Calculations on Nd replacing Ca in Ca1 Cu1 F1 S1 (P4/nmm, No. 129) (in the growth limit that most favours this defect) with r²SCAN with HSE06 band edges (remark: further charges may be stable) yield a defect formation enthalpy with the Fermi energy at midgap of 0.96 eV.

With r²SCAN+rVV10 with HSE06 band edges, we obtain for Se replacing Sb in Ca2 Sb1 (I4/mmm, No. 139) (in the growth limit that most favours this defect) (remark: further charges may be stable) a defect formation enthalpy with the Fermi energy at midgap of 0.67 eV.

Calculations on a native O interstitial in Al2 Ba1 O14 P4 (P-1, No. 2) (in the growth limit that most favours this defect) with r²SCAN with HSE06 band edges yield a defect formation enthalpy with the Fermi energy at midgap of 1.71 eV.

Calculations on S replacing O in Ca1 O6 Pt3 (Cmmm, No. 65) (growth conditions minimizing the defect's formation energy, lattice site 8p (0.21, 0.37, 0)) with r²SCAN with HSE06 band edges yield a defect formation enthalpy with the Fermi energy at midgap of 4.73 eV.

Calculations on Ga on the Sr site in Ga2 P4 Sr3 (C2/c, No. 15) (8f (0.12, 0.37, 0.54), growth conditions giving the lowest defect formation energy) with r²SCAN with HSE06 band edges (remark: further charges may be stable) yield a defect formation enthalpy with the Fermi energy at midgap of 1.26 eV.

With r²SCAN with HSE06 band edges, we obtain for a native O interstitial in ordered Hf0.5Ti0.5O2 (P-1, No. 2) (in the growth limit that most favours this defect) a defect formation enthalpy with the Fermi energy at midgap of 2.29 eV.

Calculations on Ti vacancy in Pb5Zr2Ti3O15 (Pmm2) (site 2h at 0.5 0.31 0.45, in the growth that favours it most) with r²SCAN with HSE06 band edges yield a defect formation enthalpy with the Fermi energy at midgap of 0.11 eV.

Calculations on F replacing Se in Cs1 Ga1 Se3 (P2_1/c, No. 14) (4e (0.5, 0.67, 0.69), under optimal growth conditions for forming this defect) with r²SCAN+rVV10 with HSE06 band edges (remark: further charges may be stable) yield a defect formation enthalpy with the Fermi energy at midgap of 1.29 eV.

With r²SCAN with HSE06 band edges, we obtain for an O vacancy in Ba2 C6 Mg1 N6 O6 (R-3, No. 148) (host decomposition products as atomic reservoirs) (remark: further charges may be stable) a defect formation enthalpy with the Fermi energy at midgap of 2.35 eV.

Calculations on O replacing P in La1 P6 Si2 (Cmc2_1, No. 36) (8b site (0.21, 0.12, 0.04), under growth conditions most favorable to the defect) with r²SCAN with HSE06 band edges yield a defect formation enthalpy with the Fermi energy at midgap of 1.92 eV.

Calculations on a Cd vacancy in ordered Mg0.2Cd0.8S (I-4, No. 82) (in the growth limit that most favours this defect) with r²SCAN+rVV10 with HSE06 band edges (remark: further charges may be stable) yield a defect formation enthalpy with the Fermi energy at midgap of 2.34 eV.

With r²SCAN with HSE06 band edges, we obtain for Al on Zn's site in La2Zn2O5 (Pnma) (site 4a at 0 0 0, in the growth that favours it most) (remark: further charges may be stable) a defect formation enthalpy with the Fermi energy at midgap of 0.15 eV.